DFT results

crystal & space group & case & functional & remark & result & expt. \\
\hline
RuO2 & P42/mnm & -0.75% biaxial strain in the (001) plane & r²SCAN & - & lowest zone-centre optic mode frequency (negative when imaginary) 178.2 1/cm & - \\
Ta2Se & P4/nmm & under uniaxial strain of +2.4% in the [100] direction & rVV10 & - & lowest zone-centre optic mode frequency (negative when imaginary) 44.18 1/cm & - \\
ZrSiSb2 & Amm2 & - & PBEsol & - & lowest zone-centre optic mode frequency (negative when imaginary) -98.65 1/cm & - \\
MnFeB2 & Amm2 & +4.5% isotropic strain within the (001) plane & r²SCAN & doubtful & lowest zone-centre optic mode frequency (negative when imaginary) 185.5 1/cm & - \\
La3Tl3S3TeSe2 & Cm & +1.8% shear strain between [100] and [010] & r²SCAN & - & lowest zone-centre optic mode frequency (negative when imaginary) 29.84 1/cm; average electronic part of the relative permittivity 6.838; static refractive index n(0) averaged over directions 2.615 & - \\
InAuI2 & C2/m & - & B1WC & - & lowest zone-centre optic mode frequency (negative when imaginary) 25.95 1/cm & - \\
ordered BaTi0.5Zr0.5O3 & Amm2 & - & PBEsol & - & lowest zone-centre optic mode frequency (negative when imaginary) 87.26 1/cm & - \\
cubic K2GeF6 & - & - & PBEsol & - & lowest zone-centre optic mode frequency (negative when imaginary) 23.91 1/cm & - \\
B8 AlAs & - & under uniaxial strain of +1% in the [0001] direction & GFN1-xTB (tight binding) & doubtful: it relaxed to a cell whose proportions differ from the given one's by over 8% & lowest zone-centre optic mode frequency (negative when imaginary) 111.9 1/cm & - \\
ordered Mg0.5Zn0.5GeP2 & I-4 & fixed MgCdGe2P4 cell & r²SCAN & - & lowest zone-centre optic mode frequency (negative when imaginary) 105.9 1/cm; average electronic part of the relative permittivity 9.846; static refractive index n(0) averaged over directions 3.138 & - \\
MgBeZn2S4 & R3m & - & PBEsol & - & lowest zone-centre optic mode frequency (negative when imaginary) 52.01 1/cm; average electronic part of the relative permittivity 5.375; lattice thermal conductivity perpendicular to the c axis at 300 K 14.04 W/(m K); static refractive index n(0) averaged over directions 2.318; birefringence (n_e − n_o) -0.009 & - \\
CuAuIn2 & P4/mmm & at 10 GPa & MACE-MPA-0 (machine-learned potential) & - & lowest zone-centre optic mode frequency (negative when imaginary) 79.37 1/cm & - \\
Ga2AlB2N5 & R3m & - & PBEsol & - & lowest zone-centre optic mode frequency (negative when imaginary) 94.21 1/cm & - \\
CdHgZn5Te7 & R3m & - & PBEsol & - & lowest zone-centre optic mode frequency (negative when imaginary) 17.76 1/cm & - \\
Sr2BeAs2 & Cmc21 & - & PBEsol & - & lowest zone-centre optic mode frequency (negative when imaginary) 64.03 1/cm & - \\
MoAlGe & P3212 & - & r²SCAN & - & lowest zone-centre optic mode frequency (negative when imaginary) 97.70 1/cm & - \\
Ti6Zn2C & P-62m & - & PBEsol & - & lowest zone-centre optic mode frequency (negative when imaginary) 56.34 1/cm & - \\
Ta2O5 & Pmmn & under uniaxial strain of -1.5% in the [010] direction & r²SCAN & - & lowest zone-centre optic mode frequency (negative when imaginary) 26.24 1/cm; mean κ_lat (T = 300 K) 11.55 W/(m K); orientation-averaged phonon thermal conductivity at 300 K for isotopically pure material 11.55 W/(m K) & Ta2O5 (phase not stated): thermal conductivity = 0.12 W/(m K) (cross-plane, 0.5-2.0 um sputtered film on silicon) \\
SrSnZnSb2 & Cmc21 & - & PBEsol & - & lowest zone-centre optic mode frequency (negative when imaginary) 42.08 1/cm & - \\
Ti2TaAlC2 & P63mc & - & PET-OMat-S (machine-learned potential) & - & lowest zone-centre optic mode frequency (negative when imaginary) 55.65 1/cm & - \\
CaZr2Pt2 & I4/mmm & - & r²SCAN & - & lowest zone-centre optic mode frequency (negative when imaginary) 104.0 1/cm & - \\
ordered In0.5Ga0.5P0.25As0.75 & R3m & pressure: 2 GPa & PET-OMAD-S (machine-learned potential) & - & lowest zone-centre optic mode frequency (negative when imaginary) 33.83 1/cm & - \\
Cs3TeO3F3 & R3 & - & r²SCAN & - & lowest zone-centre optic mode frequency (negative when imaginary) 32.03 1/cm; average electronic part of the relative permittivity 2.588; static refractive index n(0) averaged over directions 1.609; birefringence (n_e − n_o) -0.014 & - \\
In2AlGa3N6 & P1 & - & PBEsol & - & lowest zone-centre optic mode frequency (negative when imaginary) 105.3 1/cm & - \\